TaNiTe2 [Pmna], sheet, 2 layers by vdW-DF3-opt1 → work function φ 4.45 eV
Ca2Mg4Zn [R-3m] by LDA → atomic volume 24.3 Å³/atom
In5GaP5Sb [Pmm2, no. 25], Si substituting for P (site 3 of 5), 1/20 substitution by r²SCAN → cell parameter a 4.207 Å, b-axis length 4.149 Å, lattice parameter c 18.05 Å, average distance from the dopant site to its 4 nearest neighbors 2.543 Å, relative change in mean atomic volume 0.262 %
BaRh2In [R-3m, no. 166] by vdW-DF-C09 (remark: doubtful: it includes the strain energy of another functional's geometry) → E_form -0.26 eV/atom
FrAg3S2 [P-3m1], P substituting for S, 1 in 12 by r²SCAN → calculated largest spacing between adjacent energy levels near the Fermi level 2.093 eV, calculated HOMO-LUMO gap 0.000 eV
CaPtGa5 [P4/mmm], Cd substituting for Ga (12-fold site), 1 in 20 by HSE06 (remark: doubtful: it includes the strain energy of another functional's geometry) → ΔE_sub 0.14 eV
TaNi3 [Pm-3n] by v2-sregTM → electronic density of states near the Fermi level (within about 0.4 eV) 0.864 states/eV per atom
Au5In2 [C2/c, no. 15] by PBEsol (remark: without LO-TO splitting) → maximum zone-center phonon frequency (no LO-TO splitting) 157 cm⁻¹
Hf3CuGa3 [C2/m, no. 12] by WC → electronic density of states near the Fermi level (within about 0.4 eV) 0.575 states/eV per atom
CaGe2O5 [Pbam], Mn substituting for Ca, 1 in 4 by PBEsol → ΔE_sub 4.72 eV
Hf3SiO8 [Immm, no. 71] by r2SCAN+rVV10 (remark: doubtful: it includes the strain energy of another functional's geometry) → ΔE_mix vs. P42/mnm HfO2 and P42/mnm SiO2 111.6 meV atom⁻¹
L12 PdCu3, Sn substituting for Pd, 1/8 substitution by r2SCAN+SOC → electronic density of states near the Fermi level (within about 0.4 eV) 0.274 states/eV per atom
ordered PbS0.75Se0.25 [Pmmn, no. 59], (100) facet, 8.4 Å thick film by WC (remark: doubtful: it includes the strain energy of another functional's geometry) → γ_surf 0.44 J/m²
TiPt8 [I4/mmm, no. 139], (100) facet, 4.1 Å thick film by r²SCAN → γ_surf 2.37 J/m²
Ta4Mo4Si4BC11 [P3m1, no. 156] by r²SCAN → cell parameter a 6.387 Å, lattice parameter c 8.474 Å
KP [P212121], (100) surface, 6.0 Å film by MS-PBEl (remark: doubtful: it includes the strain energy of another functional's geometry) → γ_surf 0.21 J/m²
MgHf2O5 [Cmcm] by optB88-vdW (remark: doubtful: it includes the strain energy of another functional's geometry) → E_form -3.61 eV/atom
ZrAuGaSn [Pmmm, no. 47], Tl substituting for Ga, 1/8 substitution by r²SCAN → cell parameter a 4.070 Å, b-axis length 4.294 Å, lattice parameter c 4.480 Å, average distance from the dopant site to its 12 nearest neighbors 3.105 Å, relative change in mean atomic volume 1.495 %
Sc4Co2Au [R-3m, no. 166], (0001) facet, 21.3 Å thick film by LDA → electronic density of states near the Fermi level (within about 0.2 eV) 0.652 states/eV per atom
NaCaCoH6 [F-43m, no. 216], (110) facet, 9.8 Å thick film by HSE06 → calculated minimum vertical band gap 4.306 eV
ScSi2NbO8 [I-4, no. 82], Ga substituting for Si (site 2 of 2), 1/4 substitution by PBEsol → total magnetization of the cell 0.963 Bohr magnetons, highest spin moment of any atom 0.087 Bohr magnetons
K2PdO2 [Cmc21, no. 36] by HSE12 → calculated largest spacing between adjacent energy levels near the Fermi level 3.887 eV, calculated HOMO-LUMO gap 3.887 eV
ordered Cs0.2Rb0.8Br [Immm, no. 71], Ba substituting for Rb (site 2 of 2), 1/12 substitution by PBEsol → calculated largest spacing between adjacent energy levels near the Fermi level 4.066 eV, calculated HOMO-LUMO gap 0.000 eV
In3GaAl2P6 [Cm, no. 8], neutral Al vacancy (site 1 of 2), pure-element reservoirs, 36-atom supercell by r2SCAN+rVV10 → formation energy 4.35 eV
K2OsO2Cl4 [I4/mmm, no. 139], (101) facet, 5.4 Å thick film by HSE06 → nearest-neighbor distance averaged over all atoms 2.273 Å, separation of the film's two opposite outermost atomic planes 2.945 Å, separation of the closest pair of atoms 1.721 Å
Ti16Cu2Ag9 [C2/m, no. 12], dopants close together by r²SCAN → electronic density of states near the Fermi level (within about 0.4 eV) 0.773 states/eV per atom, pair binding energy (negative = bound) 0.009 eV
Mn2Pd4SnSb [R-3m, no. 166], Cr substituting for Mn, 1/8 substitution by r²SCAN → ΔE_sub 0.64 eV
Cu8GaAl2 [P-1], (100) surface, 10.6 Å film by PBEsol → electronic density of states near the Fermi level (within about 0.2 eV) 0.336 states/eV per atom
Ti5TaIn4 [P4/mmm] by HSE06 → calculated energy gap 0.00 eV
tripotassium nitride [P63/mcm, no. 193] by MS-PBEl → electronic density of states near the Fermi level (within about 0.4 eV) 0.791 states/eV per atom
MgLaCu2 [P63/mmc, no. 194] by TASK → electronic density of states near the Fermi level (within about 0.2 eV) 0.664 states/eV per atom
Pt2Cu [I4/mmm, no. 139], (001) facet, 16.7 Å thick film by SCAN+rVV10 → work function φ 5.94 eV